Simulation summary

When the (100) surface of Y3Al2 in P42/mnm (12.4 Å film) is calculated with r2SCAN, the density of states N(E) averaged over approximately E_F ± 0.2 eV is 1.012 states/eV per atom.
When the (001) face of cubic ZrN (film thickness 9.2 Å) is calculated with PBE, the surface formation energy is 1.42 J m-2.
We ran EAM (force field) on Co5Pt4Pd in No. 123 and found that its bulk modulus K is 225 GPa.
We ran PBE on a neutral Ga monovacancy (site 2 of 2) in ordered In0.5GaAl0.5O3 in No. 8 (supercell of 30 atoms) and found that its total spin magnetic moment of the cell is 3 μ_B and its maximum site-projected spin moment is 0.661 μ_B.